DFT results

When the added Al atom (originally bonded to 5 F) carrying 1 THF on defective α-AlF3(01-12) surface with one AlF3 added as an ad-unit (1.92 nm² surface cell) is calculated with r2SCAN+rVV10 (remark: a state may be metastable), the Bader charge of the Al atom is 2.63 e, the total Bader charge of the ligands is 0.06 e, the outward displacement of the Al atom is 0.28 Å, the length of the Al atom's shortest bond to the surface is 1.78 Å and the number of the Al atom's remaining bonds to the surface is 3.
We ran LAK on r2SCAN+rVV10 geometries on 2H-MoTe2 (P63/mmc) with a substitutional Nb_Mo density of 2.6×10²⁰ cm⁻³ (2% of the Mo sublattice) (layered bulk, neutral dopants in a periodic supercell, undoped r2SCAN+rVV10 lattice parameters, without SOC) (remark: not checked against measurements; the sampled k-points may miss some valleys) and found that its Fermi level below the valence band edge is 0.070 eV and its Fermi level below the conduction band edge is 0.995 eV.
We ran r2SCAN+rVV10 on the band of the O-H stretch of hydrogen-bonded OH bonded to Si (one mode per cell) at the reacting site after the step O-H* + SiMe3(NMe2) → O-SiMe3* + HNMe2 on β-Si3N4(0001) with 6.0 OH/nm² and 6.0 NH/nm² (cell area 1.5 nm²) (remark: such values missed their lab check in r2SCAN+rVV10; the product may have lower forms; rough for a hydrogen-bonded group) and found that its anharmonic wavenumber (Morse estimate) is 3296 cm-1.
When scission of surface-bound Mo(CH2CHCHCH2)(CH2CHCCH2) into surface-bound Mo(CH2CHCHCH2) and CH2CHCCH2 on Mo(110) predosed with O to 8.0 atoms/nm² (surface cell area 1.12 nm²) is calculated with harmonic transition-state theory on rev-vdW-DF2 (remark: this method missed its lab check on clean surfaces' barriers; the layer rearranges into a higher form than its reference, and a lower one may exist; DFT didn't follow the whole path), the log10 of the forward rate constant in s⁻¹ (200 °C) is -0.5, the log10 of the forward rate constant in s⁻¹ (300 °C) is 1.9, the log10 of the forward rate constant in s⁻¹ (400 °C) is 3.6 and the log10 of the backward rate constant in s⁻¹ (300 °C, per site at unit coverages) is 1.6.